DFT results

Formula  System  Theory  Remark  Result
gaseous GeMe2F2⁻  doublet, anion of: difluorodimethylgermane  ωB97X-D3(BJ)  the ion is at best metastable  E_ZPE 2.055 eV
gaseous SiCl(NCO)⁻  doublet, anion of: chloro(isocyanato)silicon  ωB97X-D3(BJ)  -  E_ZPE 0.387 eV; lowest harmonic vibrational wavenumber 37 1/cm; ω_max (harmonic) 2350 1/cm
gaseous Mo(NMe2)4  name: tetrakis(dimethylamido)molybdenum  ωB97X-D3(BJ)  -  E_ZPE 8.953 eV
gaseous Zr(OMe)4(OH2)  name: aquatetramethoxozirconium  ωB97X-D3(BJ)  -  E_ZPE 5.213 eV
gaseous BH2F⁺  doublet, cation of: fluoroborane  ωB97X-D3(BJ)  -  E_ZPE 0.461 eV
gaseous HfH2F2⁻  doublet, anion of: difluorodihydridohafnium  ωB97X-D3(BJ)  -  E_ZPE 0.362 eV; lowest harmonic vibrational wavenumber 74 1/cm; ω_max (harmonic) 1524 1/cm
gaseous Ru(OAc)3⁺  triplet, cation of: tris(acetato)ruthenium  ωB97X-D3(BJ)  -  E_ZPE 4.257 eV
gaseous TiF(OH)2⁻  singlet, anion of: fluorodihydroxotitanium  ωB97X-D3(BJ)  -  E_ZPE 0.681 eV; lowest harmonic vibrational wavenumber 125 1/cm; ω_max (harmonic) 3855 1/cm